compound & symmetry & system & functional & ionization energy [eV] \\
\hline
MgTa2O6 & P42/mnm & (001) surface, 4.6 Å film & GGA-PBE & 7.38 \\
1T-hafnium(IV) selenide & - & ultrathin sheet, 1 layer & DFT-LDA & 5.67 \\
germanium monohydride & - & ultrathin sheet & GGA-PBEsol & 4.88 \\
cubic K2SiF6 & Fm-3m & (110) surface, 8.6 Å film & DFT-LDA & 8.36 \\